Computed values

We ran r2SCAN+rVV10 on a gain peak (mostly the umbrella of CH3 bonded to Si) in the infrared difference spectrum (after less before, reacting groups only, field normal to the surface, 20 cm-1 line width) of the step O-H* + SiMe3(OMe) → O-SiMe2(OMe)* + CH4 on a-SiO2 with 4.1 surface OH sites per nm² (computational cell 1.5 nm² in area) (remark: such values missed their lab check in r2SCAN+rVV10; one small patch, and a learned potential made the glass; the product may have lower forms) and found that its harmonic wavenumber is 1283 cm-1.